Task: estimate the r²SCAN result for an Al-on-Sn substitution (next to 3 Ge and 1 Si) in Sn3Ge5Si4 (space group P3m1, no. 156) (11.1% Al).
Answer: calculated gap between filled and empty levels 0.000 eV

Task: estimate the TPSS result for a neutral Sn vacancy in ordered Sn0.125Si0.375Ge0.5 (space group P-43m, no. 215) (32-atom cell).
Answer: calculated gap between filled and empty levels 0.000 eV

Task: estimate the HSE06 result for a neutral K vacancy in KMgP (space group P4/nmm, no. 129) (24-atom cell).
Answer: calculated gap between filled and empty levels 0.000 eV and largest spin moment on one atom 0.098 μB

Task: estimate the HSE03 result for Si substituting for Al in AuAlAsBr (space group Cc) (1 in 8).
Answer: calculated gap between filled and empty levels 0.861 eV, net spin moment of the cell 1 μB and largest spin moment on one atom 0.192 μB

Q: What does vdW-DF-cx give for TlBiSe2 (space group R-3m, no. 166)?
A: The calculated gap between filled and empty levels is 0.000 eV.

Q: What does PBE give for Ga2AsSb (space group P3m1)?
A: The calculated gap between filled and empty levels is 0.000 eV.

Q: What does PBE give for an As-on-Si substitution (next to 4 Si) in SnSi2 (space group I-4m2, no. 119) (5% As)?
A: The calculated gap between filled and empty levels is 0.000 eV.

Task: estimate the rev-vdW-DF2 result for In substituting for Mo (next to 6 S) in TaMo3S5Se3 (space group P3m1) (11.1% In).
Answer: calculated gap between filled and empty levels 0.000 eV

Task: estimate the rev-vdW-DF2 result for an As-on-Te substitution (site 1 of 3) in ordered MoSe0.5Te1.5 (space group P3m1, no. 156) (under +1.5% of biaxial strain in the (0001) plane, 8.33% As).
Answer: calculated gap between filled and empty levels 0.000 eV

Task: estimate the r2SCAN+rVV10 result for neutral antisite Se on the W sublattice in ordered W0.5Mo0.5Se1.5Te0.5 (space group P3m1, no. 156) (24-atom cell).
Answer: calculated gap between filled and empty levels 0.000 eV

Task: estimate the revPBE result for a neutral As vacancy (next to 1 Ga and 3 In) in InGaAs2 (space group R3m) (32-atom cell).
Answer: calculated gap between filled and empty levels 0.000 eV

Task: estimate the LDA result for a neutral W vacancy (site 2 of 4) in ordered WSe1.75Te0.25 (space group P3m1, no. 156) (36-atom cell).
Answer: calculated gap between filled and empty levels 0.000 eV

Task: estimate the HSEsol result for a N-on-O substitution (site 5 of 5) in ordered BaZr0.5Hf0.25Ti0.25O3 (space group I4mm, no. 107) (4.17% N).
Answer: calculated gap between filled and empty levels 1.858 eV, net spin moment of the cell 1 μB and largest spin moment on one atom 0.530 μB

Q: What does B3LYP give for a Cu-on-Mg substitution in ordered Mg0.75Zn0.25O (space group Pm-3m, no. 221) (1 in 12)?
A: The calculated gap between filled and empty levels is 3.005 eV, the net spin moment of the cell is 1 μB and the largest spin moment on one atom is 0.731 μB.

Q: What does PBE+D3(BJ) give for neutral antisite Sb on the S sublattice in BiSbSTe2 (space group R3m, no. 160) (35-atom cell)?
A: The calculated gap between filled and empty levels is 0.000 eV.

Q: What does r²SCAN give for a Ge-on-Al substitution in Ga2AlBAs4 (space group P3m1, no. 156) (1 in 9)?
A: The calculated gap between filled and empty levels is 0.000 eV.